Simulation summary

Task: estimate the MACE-MPA-0 (machine-learned potential) result for AgMgP (Pnma).
Answer: VRH shear modulus G 18.02 GPa, polycrystalline Young's modulus (Hill) 50.16 GPa, Poisson's ratio ν_H in the Hill approximation 0.392, speed of sound (longitudinal, polycrystalline) 4.456 km s⁻¹, polycrystalline transverse sound velocity 1.881 km s⁻¹ and elastic Debye temperature θ_D 242.9 K

Q: What does DFT (PBEsol) give for FeSeS (Pmn21) (+2.4% biaxial strain in the (100) plane, other dimensions held)?
A: The strain energy per atom is 17.72 meV atom⁻¹ and the mean in-plane normal stress in the tension-positive convention is 7.911 GPa.

Task: estimate the optB88-vdW result for CdCuO4Sn2 (P4mm) (remark: doubtful).
Answer: electronic density of states near the Fermi level (within about 0.2 eV) 0.124 states/eV per atom

Q: What does PBE+D3 give for As4Ga5Sb (Cm)?
A: The computed minimum direct energy gap is 0.247 eV.

Task: estimate the MACE-MPA-0+D3(BJ) (machine-learned potential) result for Ga3InS4 (P3m1) (-3% uniaxial strain along [1-100]).
Answer: volume per atom 22.6 Å³/atom

Task: estimate the DFT (PBE) result for D019 MoCo3 (P63/mmc).
Answer: electronic density of states near the Fermi level (within about 0.2 eV) 0.750 states/eV per atom, spin polarization near the Fermi level -9.26 % and maximum local spin moment 0.401 Bohr magnetons

Task: estimate the SevenNet-l3i5 (machine-learned potential) result for CdCu2S2SnTe2 (Fmm2) (+3% biaxial strain in the (001) plane).
Answer: volume per atom 26.4 Å³/atom

Q: What does DFT-LDA give for cubic perovskite Br3PbRb?
A: The bulk modulus K is 24 GPa.